Calculated properties

r2SCAN run on hexagonal Mo2Ga2C (molybdenum gallium carbide) (space group P63/mmc) finished: formation energy per atom = -0.2 eV per atom
rVV10 run on corundum-type Ti2O3 (remark: doubtful: it includes the strain energy of another functional's geometry) finished: formation energy per atom = -3.1 eV per atom [experiment: formation enthalpy -1520.8 kJ/mol (s-A (low-temperature), 298 K)]
LDA run on monoclinic Sn3AsTe2 (space group C2/m) (remark: doubtful: it includes the strain energy of another functional's geometry) finished: formation energy per atom = -0.2 eV per atom
optB88-vdW run on orthorhombic Sr-Rh-Zn compound SrRhZn (space group Pnma) (remark: doubtful: it includes the strain energy of another functional's geometry) finished: formation energy per atom = -0.4 eV per atom
MS-PBEl run on monoclinic Cs4CuAgAs2 (cesium copper silver arsenide) (space group C2/m) finished: formation energy per atom = -0.3 eV per atom
r2SCAN run on Hf3ZrW4Ag4 (space group I4mm) finished: formation energy per atom = 0.0 eV per atom
HSE06 run on orthorhombic RbI3 (rubidium iodide) (space group Pnma) finished: formation energy per atom = -1.0 eV per atom [experiment: formation enthalpy -345 kJ/mol (orthorhombic)]
PBEsol run on triclinic RaIrPtSe5O (space group P1) finished: formation energy per atom = -0.6 eV per atom